First-principles data

r²SCAN+rVV10 gives MgNb2RuSe6 (P63/mcm) a ρ_calc of 6.09 g/cm3, a formation energy with respect to competing phases of 176 meV/atom, an E_coh of 4.66 eV per atom and a DOS(EF) of 0.31 per eV per atom.
r²SCAN+rVV10 gives FeMnMgS3 (P1, no. 1) a ΔEf of -1.1 eV per atom.
r2SCAN predicts that AgI (Fm-3m) has a ρ_calc of 6.78 g/cm3, a formation energy with respect to competing phases of 40 meV/atom and an E_coh of 2.33 eV per atom. Experiment gives AgI (phase not stated) a density of 5.71 g/cm³ (298 K) and a cohesive energy of 109 kcal/mol (four-coordinate structure).
r2SCAN predicts that VSc2N3 (P-3m1, no. 164) has a net magnetization of 0.0 μB/atom.
r2SCAN gives TiHf3N5 (P63/mmc, no. 194) a ρ_calc of 10.16 g/cm3, a formation energy with respect to competing phases of 106 meV/atom, an E_coh of 7.09 eV per atom and a DOS(EF) of 0.20 per eV per atom.
r2SCAN gives LaSr (Pm-3m, no. 221) a net magnetization of 0.0 μB/atom.
r²SCAN+U predicts that CrScF5 (C2/c, no. 15) has a computed band gap of 2.8 eV.
r2SCAN predicts that a (103) slab of Co5SiB2 (I4/mcm, no. 140) has a surface energy γ of 2.5 J/m2.